Calculated properties

- the reaction SiFCH3* → SiCH3* + F* on W(110): optB88-vdW//rev-vdW-DF2 (remark: the same calculation in rev-vdW-DF2 missed its lab check) ETS − EIS, with the adsorbed reactant as initial state 0.07 eV
- elementary step star-C4(ads) → CCC(ads) + C(ads) on the Si termination of TaSi₂(101̄2), star-C4: three bare carbon atoms around a fourth: r2SCAN+rVV10//rev-vdW-DF2 (remark: not checked against measurements; the surface itself rearranges) reaction energy relative to isolated adsorbed species, without coadsorbate interactions 0.34 eV
- NbOI₂-type NbOBr₂ monolayer, at +4% strain along the metal-oxygen chain axis with the other axis held, relaxed from a polar start: r2SCAN+rVV10 (remark: not checked against measurements) minimum Nb–O distance for 6-fold coordinated Nb 1.78 Å, longest Nb-O distance for 6-coordinate Nb 2.25 Å, minimum Nb–Br distance for 6-fold coordinated Nb 2.59 Å, longest Nb-Br distance for 6-coordinate Nb 2.68 Å
- otherwise clean AlAs(110), reaction AsH3(g) + CH3* → AsH2* + CH4(g) (exchange with a surface group; the molecule's H atom bonds to the surface group's C atom, and the rest of the molecule stays on the surface) at a surface Al atom, a neighbouring As bears H, 1.36 nm² cell: transition-state theory on r2SCAN+rVV10 (remark: not checked against measurements; the barrier may be largely the molecule's release from another site) log10 r (r in s⁻¹ per free site), from the gas phase at 1 Torr and 400 °C -4.3, log10 r (r in s⁻¹ per free site), from the gas phase at 1 Torr and 550 °C -3.2, log10 r (r in s⁻¹ per free site), from the gas phase at 1 Torr and 700 °C -2.3, log10 of the surface reaction rate constant in s⁻¹, starting from the adsorbed state, at 400 °C -0.3, log10 of the surface reaction rate constant in s⁻¹, starting from the adsorbed state, at 550 °C 1.9, log10 of the surface reaction rate constant in s⁻¹, starting from the adsorbed state, at 700 °C 3.4
- freestanding (011)-oriented ZrO₂ thin film 8 cation layers thick, cut from the ferroelectric orthorhombic Pca2_1 phase, polar axis c, with 3 × (O replaced by NH) on each face per 38 Å² cell: r2SCAN on r2SCAN+rVV10 geometries (remark: not checked against measurements) bulk energy of the parent phase with respect to monoclinic P21/c bulk 50.0 meV per cation
- an extra Bi atom in organosilicate glass (SiCOH) with one methyl group to each Si, charge +2, Fermi level at mid-gap, mean over cells' lowest sites: r2SCAN+rVV10 on r2SCAN geometries (remark: not checked against measurements; the glass is a bond-switching model) solution energy referenced to bulk Bi 5.35 eV, solution energy relative to a free Bi atom 2.80 eV
- gas-phase dissociative ionization e⁻ + InMe2Cl → InMe2⁺ + Cl + 2 e⁻: B2GP-PLYP-D3(BJ)//ωB97X-D3(BJ) (remark: not checked against measurements) reaction threshold energy from thermochemistry at 0 K 10.08 eV
- V_O near the interfaces of SiO₂ on polar-terminated GaN, 0.7 Å into the amorphous SiO2 from interface 1, the Ga face, (0001), of GaN against SiO2, at a site bonded to 2 Ga + 1 Si: HSE06 (remark: one site in one model; a metastable level; this method missed its lab check; includes rebonding) defect transition level above the valence band of GaN for charge +1 → 0, without lattice relaxation after the transition 2.89 eV, reorganisation energy released in charge state 0 after vertical charge transition from +1 1.39 eV, defect transition level above the valence band of GaN for charge 0 → +1, without lattice relaxation after the transition 0.27 eV, reorganisation energy released in charge state +1 after vertical charge transition from 0 1.23 eV, ΔQ (+1/0) 4.0 amu^½ Å
- 2-atom Au nanocluster on a single-layer 1T-HfS₂ nanosheet, lowest flat-lying form: r2SCAN+rVV10 minimum Au-Au interatomic distance in the cluster 2.56 Å, nearest-neighbour distance to surface S 2.37 Å, cluster charge by Bader (QTAIM) partitioning -0.11 e, net Hirshfeld spin moment of the cluster 0.0 μ_B, adhesion energy of the cluster to the support, without cluster relaxation energy (positive = attractive) 1.35 eV
- a-InGaZnO (In:Ga:Zn = 1:2:1), O atom (bonded to 1 In, 2 Ga and 1 Zn; 3.71 Å from the defect) at an O vacancy holding one H (charge -1; as H on metal; the missing O was bonded to 1 In, 2 Ga and 1 Zn; nearest metals Ga at 1.8 Å, In at 2.0 Å, In at 2.2 Å, Zn at 2.5 Å and In at 3.2 Å): r2SCAN (remark: not checked against measurements; a learned potential made the glass; the structure isn't a minimum in HSE06; metals trap two of the electrons, and in HSE06 such forms are almost never as stable as charge +1; without the cell's charged background, about 0.2 eV higher per unit of positive charge; with the core hole its sign may differ) initial-state ΔBE(O 1s) vs. the O mean in the defect-free film -0.08 eV, O 1s binding energy shift in the initial-state approximation, relative to the same atom without the defect 0.02 eV
- Zr at the coincidence-site interface joining Mo(001) to TiN(001), substituting for Mo 1.8 Å from the interface plane, one solute atom per 0.79 nm², matched at 8:9 surface cells, rotated by 45°, TiN strained by -0.7% and -0.7%: r2SCAN (remark: not checked against measurements; an idealized interface, with no sites tried inside the TiN) segregation energy ΔE_seg from a bulk Mo substitutional site (negative if bound) 0.11 eV
- dried a-SiO₂ with strained, exposed Si atoms and 1.4 free OH groups per nm², C atom (bonded to 3 H and Si; C-Si 1.84 Å) of intact adsorbed SiMe3(OEt), coverage 0.69 per nm²: r2SCAN on r2SCAN+rVV10 geometries (remark: one small patch, and a learned potential made the glass; the surface is metastable, as it has a lower form) ground-state Bader charge of C -0.78 e, QTAIM charge of C in the presence of the core hole, including the hole's charge -1.43 e, extra electrons in the adsorbate's Bader volumes with the core hole relative to the ground state (overestimate of charge transfer) 0.07
- the reaction SiHCl* → SiCl* + H* on Co/Si-terminated CoSi(100): RPBE//rev-vdW-DF2 (remark: not checked against measurements) reaction energy relative to isolated adsorbed species, without coadsorbate interactions 0.10 eV
- indium gallium zinc oxide (No. 10), (Sn_In + Zn_Ga) complex, Ga and Zn ordered in rows, charge +1, spin 1/2, on the In site with 6 O at a mean 2.19 Å, about Cs symmetry, nucleus: Zn with 4 O at 1.97 Å, part of the defect, 2.52 Å from the atom with the most spin: PBEsol on HSE06 geometries (remark: not a gapped ground state in this method; the isotropic part lacks core polarization) isotropic hyperfine coupling constant of ⁶⁷Zn -9.52 MHz, ⁶⁷Zn anisotropic hyperfine constant b (A∥ = a + 2b) 3.51 MHz
- native oxide of tungsten, modeled as amorphous WO₃ with 4.1 OH per nm², aniline adsorbed, 1.46 nm² cell, gas at 10 Pa: transition-state theory on rev-vdW-DF2//r2SCAN+rVV10 (remark: not checked against measurements; one patch of a glass that a learned potential made) log10 θeq of the intact molecule at 250 °C, neglecting reactions -4.8
- the reaction Al(Me-amd)Cl2* → AlCl2* + Me-amd* on Al/Ni-terminated NiAl(110), Me-amd: N,N'-dimethylacetamidinate: harmonic transition-state theory on optB88-vdW//rev-vdW-DF2 (remark: the same calculation in rev-vdW-DF2 missed its lab check on barriers) decadic logarithm of the forward rate coefficient in s⁻¹ at 200 °C 7.7, decadic logarithm of the forward rate coefficient in s⁻¹ at 300 °C 8.4, decadic logarithm of the forward rate coefficient in s⁻¹ at 400 °C 9.0, log10 of the reverse rate constant in s⁻¹ at 300 °C, per site at unit coverages 11.5, log10 of the probability of reaction per surface impingement from the gas at 300 °C 0.0
- parallel bilayer of BN midway between Ab Bc and Ab Ca stacking, under a vertical pressure of 4 GPa, sites lettered from the bottom, anions in capitals: HSE06-D3(BJ) on r2SCAN+rVV10 geometries (remark: not checked against measurements; sensitive to the layer spacing, which this method didn't relax) energy (enthalpy) relative to Ab Bc stacking 8.76 meV per unit cell
- freestanding (100)-oriented Hf₀.₅Zr₀.₅O₂ thin film 6 cation layers thick, cut from the ferroelectric orthorhombic Pca2_1 phase, polar axis c, Hf and Zr in alternate planes, in-plane lattice relaxed, with areas as cut, bare, faces named by its polarization as cut: r2SCAN+rVV10 (remark: not checked against measurements; the film left that phase as it relaxed, and what it became depends on the search) ECN of cation layer 1 from the P+ surface 5.2, ECN of cation layer 2 from the P+ surface 6.3, ECN of cation layer 3 from the P+ surface 6.6, ECN of cation layer 4 from the P+ surface 6.6, ECN of cation layer 5 from the P+ surface 6.3, ECN of cation layer 6 from the P+ surface 5.2
- the gas-phase dissociative electron attachment e⁻ + MoCpCl → MoCl + Cp⁻: r2SCAN-D4//ωB97X-D3(BJ) (remark: not checked against measurements) reaction threshold energy from thermochemistry at 0 K 1.91 eV
- gas-phase reaction TaI5 + HF → TaFI4 + HI: PBE0-D3(BJ) modulus of the imaginary harmonic frequency of the transition structure 771 1/cm, dTS(F-H), breaking bond 1.248 Å, dTS(Ta-I), breaking bond 3.088 Å, r‡(I···H), forming 1.817 Å, r‡(Ta···F), forming 2.059 Å
- TiO₂ in the rutile structure with Ti partially replaced by Al and Ta (1 and 1, respectively, in 8 formula units), lowest arrangement found, (001) film at -2% biaxial strain, space group Cm, the ideal rutile cell's axes a ≤ b, single domain at 0 K and fixed strain: PBEsol (remark: the same calculation in r2SCAN+rVV10 missed its lab check; the cell is polar, so this may be a frozen ferroelectric's response; undoped rutile TiO2 comes out much too soft) smallest eigenvalue of the static dielectric tensor 89.1, middle eigenvalue of the static dielectric tensor 99.9, max. principal static k-value 165
- clean Ru(0001) surface, reaction Ru(C6H6)(chd) → Ru(chd)* + C6H6* (Ru(C6H6)(chd) = (benzene)(1,3-cyclohexadiene)ruthenium), 1.01 nm² cell, gas at 10 Pa: transition-state theory on r2SCAN+rVV10 (remark: this method missed its lab check on sticking probabilities; a higher saddle may lie on the way; crowded by its periodic images; the adsorbed molecule has a nearly broken bond; the product can fall back, so it assumes a further step that takes 1 s; the saddle covers only part of the step; with estimated vibrations) log10 of the net turnover frequency in s⁻¹ at 150 °C, neglecting competing reactions 2.4, log10 of the net turnover frequency in s⁻¹ at 250 °C, neglecting competing reactions 2.9, log10 of the net turnover frequency in s⁻¹ at 350 °C, neglecting competing reactions 2.6, log10 of the net turnover frequency in s⁻¹ at 450 °C, neglecting competing reactions 2.5
- gaseous Ni(CO)3(N2): PBE0-D3(BJ) dipole moment of the molecule, μ 0.96 D, ε_HOMO -7.37 eV, calculated HOMO-LUMO energy gap 5.96 eV, zero-point energy (ZPE) 83.4 kJ mol⁻¹, S°(298 K) 413 J/(mol K), harmonic IR peak position of the most intense band 2135 1/cm
- [BF₂(OH)(H₂O)] = [BF₂(OH)₂]⁻ + H⁺ in aqueous solution: ωB97M-V/C-PCM//B3LYP-D4 with no outer waters and a literature proton hydration energy (remark: the same calculation in ωB97M-V/SMD missed its lab check) dissociation constant (pKa, 25 °C) -2.2